C16H12Br2N4Zn (P-1)
functional: r2SCAN+rVV10
electrons per atom (filled shells, H 1s): 0.7
band centre from the valence band top (filled shells, H 1s): -5.63 eV
electrons per atom (filled shells, Br 4p): 5.7
band centre from the valence band top (filled shells, Br 4p): -0.79 eV

Li3FeP8O24 (C2)
functional: r2SCAN+U
magnetic moment: 0.19 μB/atom